* K3RbBeAs2 (R3m): DFT (r2SCAN) formation energy from the elements -0.6 eV atom⁻¹
* Na₂CdGeSe₄ (No. 82): PET-MAD-S 1.6 (machine-learned potential) formation energy from the elements -0.8 eV atom⁻¹
* B₇NP₆ (No. 119): DFT-PBEsol formation energy from the elements -0.4 eV atom⁻¹
* TaRh₂Al₃ (No. 99): rSCAN (remark: doubtful: it includes the strain energy of another functional's geometry) formation energy from the elements -0.7 eV atom⁻¹